HSE06 on r2SCAN geometries run on amorphous Ga-Zn oxide (Ga:Zn = 2:1), Ga atom (bonded to 4 O; 3.51 Å from the defect) at interstitial H (charge -1; as H on metal; nearest metals Ga at 1.6 Å, Zn at 1.8 Å, Ga at 2.9 Å, Ga at 3.2 Å and Zn at 3.2 Å) (remark: such values missed their lab check; a learned potential made the glass; usually not the lowest form at this charge; includes a lasting rearrangement of the glass) finished: nuclear quadrupole coupling constant C_Q of ⁷¹Ga = 12.2 MHz
r2SCAN with semicore states run on In-Ga-Zn oxide (amorphous, 4:1:1 metal atomic ratio), Ga atom (bonded to 5 O at 1.85 to 2.07 Å) (the lower in coupling of 2 such), quenched, defect-free, sample ID 2 (remark: such values missed their lab check; a learned potential made the glass) finished: nuclear quadrupole coupling constant C_Q of ⁷¹Ga = -13.2 MHz
LAK on r2SCAN geometries run on amorphous InGaZnO₄ with a low mass density of 5.53 g cm⁻³, Ga atom (bonded to 4 O; 3.11 Å from the defect) at an O vacancy holding two H (charge 0; as two H on metals; the missing O was bonded to 2 In and 2 Zn; nearest metals In at 2.0 Å, Zn at 2.2 Å, In at 2.3 Å, Zn at 2.5 Å and Zn at 3.5 Å) (remark: such values missed their lab check; a learned potential made the glass) finished: nuclear quadrupole coupling constant C_Q of ⁷¹Ga = 20.1 MHz
r2SCAN run on In-Ga-Zn oxide (amorphous, 1:2:1 metal atomic ratio), Ga atom (with a share of the trapped electrons; neighbours O at 1.84, 1.86 and 1.91 Å; nearest metal Zn at 2.57 Å; 1.65 Å from the defect) at an O vacancy (charge 0; the missing O was bonded to 2 Ga and 1 Zn; nearest metals Zn at 1.6 Å, Ga at 1.6 Å, Ga at 1.6 Å, Ga at 3.1 Å and Ga at 3.3 Å) (remark: such values missed their lab check; a learned potential made the glass) finished: nuclear quadrupole coupling constant C_Q of ⁷¹Ga = 17.1 MHz, electric field gradient asymmetry parameter = 0.61
HSE06 on r2SCAN geometries run on amorphous In-Ga mixed oxide with a molar In-to-Ga ratio of 1:5, Ga atom (bonded to 5 O; 3.67 Å from the defect) at an O vacancy (charge 0; the missing O was bonded to 1 In and 3 Ga; nearest metals Ga at 1.3 Å, In at 2.2 Å, Ga at 2.4 Å, Ga at 3.0 Å and In at 3.5 Å) (remark: such values missed their lab check; a learned potential made the glass) finished: nuclear quadrupole coupling constant C_Q of ⁷¹Ga = -20.5 MHz
HSE06 on r2SCAN geometries run on In-Ga-Zn oxide (amorphous, 1:3:2 metal atomic ratio), Ga atom (bonded to 5 O; 3.95 Å from the defect) at interstitial H (charge -1; as H on metal; nearest metals In at 1.8 Å, Ga at 2.7 Å, Ga at 2.7 Å, Zn at 2.8 Å and Zn at 2.9 Å) (remark: such values missed their lab check; a learned potential made the glass; usually not the lowest form at this charge) finished: nuclear quadrupole coupling constant C_Q of ⁷¹Ga = 23.6 MHz
LAK on r2SCAN geometries run on amorphous In-Ga oxide (In:Ga = 1:2), Ga atom (bonded to 4 O at 1.81 to 1.89 Å) (the 3rd highest in coupling of 3 such), defect-free, quenched sample 2 (remark: such values missed their lab check; a learned potential made the glass) finished: nuclear quadrupole coupling constant C_Q of ⁷¹Ga = -22.7 MHz
LAK on r2SCAN geometries run on amorphous In-Ga-Zn oxide (In:Ga:Zn = 2:1:2), Ga atom (with a share of the trapped electrons; neighbours O at 1.88, 1.90 and 1.96 Å; nearest metal In at 2.73 Å; 1.24 Å from the defect) at an O vacancy (charge 0; the missing O was bonded to 1 In and 2 Ga; nearest metals Ga at 1.2 Å, In at 1.9 Å, Ga at 2.1 Å, Ga at 3.3 Å and Zn at 3.4 Å) (remark: such values missed their lab check; a learned potential made the glass; it may ionize in a larger cell) finished: nuclear quadrupole coupling constant C_Q of ⁷¹Ga = -24.9 MHz, electric field gradient asymmetry parameter = 0.66